DFT results

Crystal	Symmetry	Method	Result
Nb₃Mn₈Ga	P3m1	r²SCAN	average QTAIM atomic volume of Nb 16.0 Å^3; average QTAIM atomic volume of Mn 13.4 Å^3; average QTAIM atomic volume of Ga 16.1 Å^3
Ba2ZrTaS6	R-3m	r²SCAN	average QTAIM atomic volume of Ba 27.4 Å^3; average QTAIM atomic volume of Zr 12.2 Å^3; average QTAIM atomic volume of Ta 12.0 Å^3; average QTAIM atomic volume of S 27.7 Å^3
Sc₄CoPt₂Zn	R-3m	r²SCAN	average QTAIM atomic volume of Sc 10.6 Å^3; average QTAIM atomic volume of Co 19.2 Å^3; average QTAIM atomic volume of Pt 29.0 Å^3; average QTAIM atomic volume of Zn 19.3 Å^3
SrCa₃Pb₂Te₆	C2/m	r2SCAN+rVV10	average QTAIM atomic volume of Sr 20.3 Å^3; average QTAIM atomic volume of Ca 15.0 Å^3; average QTAIM atomic volume of Pb 27.3 Å^3; average QTAIM atomic volume of Te 47.5 Å^3
Yb₂Co(SO₄)₂(TeO₃)₂	P-1	r2SCAN+U	average QTAIM atomic volume of Yb 12.2 Å^3; average QTAIM atomic volume of Co 8.9 Å^3; average QTAIM atomic volume of Te 20.5 Å^3; average QTAIM atomic volume of S 3.5 Å^3; average QTAIM atomic volume of O 15.4 Å^3
MgCdO₂	Pmmn	r²SCAN	average QTAIM atomic volume of Mg 4.8 Å^3; average QTAIM atomic volume of Cd 13.3 Å^3; average QTAIM atomic volume of O 13.5 Å^3
Ag₃Te	Pm-3m	r²SCAN	average QTAIM atomic volume of Ag 18.4 Å^3; average QTAIM atomic volume of Te 25.4 Å^3
Sc₂RhCuGa₄	Amm2	r²SCAN	average QTAIM atomic volume of Sc 11.5 Å^3; average QTAIM atomic volume of Rh 21.1 Å^3; average QTAIM atomic volume of Cu 16.2 Å^3; average QTAIM atomic volume of Ga 17.3 Å^3